First-principles data

According to r2SCAN, TaMnRu2 (P4/mmm) has a reflectance (λ = 450 nm) of 61 %, a reflectance (λ = 550 nm) of 56 %, a reflectance (λ = 633 nm) of 53 % and a reflectance (λ = 650 nm) of 53 %.
At the r2SCAN level, Ca4Ag2Ga (R-3m, no. 166) shows a reflectance (λ = 450 nm) of 45 %, a reflectance (λ = 550 nm) of 66 %, a reflectance (λ = 633 nm) of 75 % and a reflectance (λ = 650 nm) of 75 %.